DFT results

CuCd₂GaS₄ (#121) by DFT (r2SCAN) => formation energy per atom -0.73 eV atom⁻¹
CaNd₂ZrN₄ (#42) by DFT (r2SCAN) (remark: 4f levels left out) => calculated electronic band gap 0.98 eV
Mg₃MoO₆ (#148) by G₀W₀@r2SCAN => onset energy of fast electron-initiated impact ionization (G0W0) 9.94 eV, calculated G0W0 quasiparticle gap used in the ionisation rate calculation 4.57 eV, fast impact ionisation onset E_onset for holes (G₀W₀) 5.1 eV, electron lifetime τ(E_c + 15 eV) from G_0W_0 1.65 fs
Ti₃PtC₂(101̄0) surface (#194) by DFT (r2SCAN) => surface energy per unit area 2.03 J/m^2